DFT results

Crystal	Symmetry	System	Functional	Remark	Result
sinoite (Si2N2O)	-	interstitial Co atom, ground-state configuration along the migration path	HSE06	a rival form or path lies close; not checked against measurements	relaxation volume in charge state 0 -3.5 Å^3
ZnTe	-	tellurium–zinc divacancy, lowest-energy structure taken separately for each charge	HSE06	not checked against measurements	ΔV_rel (q = -2, E_F = E_V) -30.8 Å^3; charge-state -2 relaxation volume, Fermi level pinned to the conduction band edge -65.8 Å^3; lower bound over defect orientations of the formation energy change per unit tensile biaxial strain in the (001) plane, charge -2, Fermi level at VBM 62 meV/%; largest (most positive) strain derivative of the formation energy among defect orientations, (001) biaxial tension, charge state -2, Fermi level at the valence band maximum 130 meV/%; dE_f/dε for uniaxial stress ∥ [110] (ε > 0 in tension, q = -2, E_F = E_VBM, min. over orientations) 21 meV/%; max. dE_f/dε over orientations (uniaxial stress ∥ [110], tensile ε > 0, q = -2, E_F = E_VBM) 96 meV/%
diamond cubic Si	Fd-3m	Au on Si's site next to interstitial Mn, in its lowest form at each charge	HSE06	-	ΔV_rel (q = +1, E_F = E_V) 12.3 Å^3; charge-state +1 relaxation volume, Fermi level pinned to the conduction band edge 9.5 Å^3; linear strain dependence of the formation energy under in-plane biaxial tension on (001), defect charge +1, Fermi level pinned at the valence band edge -95 meV/%; dE_f/dε for uniaxial stress ∥ [110] (ε > 0 in tension, q = +1, E_F = E_VBM, min. over orientations) -78 meV/%; max. dE_f/dε over orientations (uniaxial stress ∥ [110], tensile ε > 0, q = +1, E_F = E_VBM) -10 meV/%
monoclinic HfO2	-	Mg replacing Hf next to Sn replacing Hf, lowest-energy structure taken separately for each charge	r2SCAN	the pair may not be bound; not checked against measurements	ΔV_rel (q = -4, E_F = E_V) 20.5 Å^3; charge-state -4 relaxation volume, Fermi level pinned to the conduction band edge 17.0 Å^3; linear strain dependence of the formation energy under in-plane biaxial tension on (001), defect charge -4, Fermi level pinned at the valence band edge -328 meV/%; ∂E_form/∂ε for [100] uniaxial loading with free lateral relaxation, tensile strain positive, charge -4, Fermi energy at the VBM -272 meV/%
alpha-Al2O3	R-3c, No. 167	Ge replacing Al next to N replacing O, lowest-energy structure taken separately for each charge	DD-r2SCAN	the pair may not be bound; not checked against measurements	ΔV_rel (q = -2, E_F = E_V) 16.1 Å^3; charge-state -2 relaxation volume, Fermi level pinned to the conduction band edge 0.0 Å^3; linear strain dependence of the formation energy under in-plane biaxial tension on (001), defect charge -2, Fermi level pinned at the valence band edge -724 meV/%; dE_f/dε for uniaxial stress ∥ [100] (ε > 0 in tension, q = -2, E_F = E_VBM, min. over orientations) -279 meV/%; max. dE_f/dε over orientations (uniaxial stress ∥ [100], tensile ε > 0, q = -2, E_F = E_VBM) -235 meV/%
3C-SiC	-	interstitial Fe atom, ground-state configuration along the migration path	PBEsol	not checked against measurements	ΔV_rel (q = +2, E_F = E_V) 6.0 Å^3; charge-state +2 relaxation volume, Fermi level pinned to the conduction band edge 4.7 Å^3
HfZrO4	Pc, No. 7	Sr replacing Hf next to Ta replacing Hf, ordered phase of the alloy, minimum-energy defect configuration at each q	HSE06	not checked against measurements	ΔV_rel (q = -2, E_F = E_V) 13.3 Å^3; charge-state -2 relaxation volume, Fermi level pinned to the conduction band edge 9.8 Å^3
GaN	-	interstitial Mo atom, ground-state configuration along the migration path	r2SCAN	not checked against measurements	ΔV_rel (q = +3, E_F = E_V) 20.0 Å^3; charge-state +3 relaxation volume, Fermi level pinned to the conduction band edge 37.2 Å^3
ZnO	-	interstitial Pd atom, ground-state configuration along the migration path	r2SCAN	a rival form or path lies close; not checked against measurements	relaxation volume in charge state 0 18.5 Å^3
rutile SnO2	P4_2/mnm, No. 136	F replacing O next to Ga replacing Sn, lowest-energy structure taken separately for each charge	HSE06	not checked against measurements	ΔV_rel (q = +1, E_F = E_V) -2.4 Å^3; charge-state +1 relaxation volume, Fermi level pinned to the conduction band edge 6.4 Å^3
cubic Sc2O3	Ia-3	Zr on Sc's site next to a vacancy of O, in its lowest form at each charge	r2SCAN	not checked against measurements	relaxation volume in charge state 0 2.1 Å^3
cubic BAs	F-43m	interstitial Pd, in the lowest form on its migration path	r2SCAN	not checked against measurements	relaxation volume in charge state 0 19.6 Å^3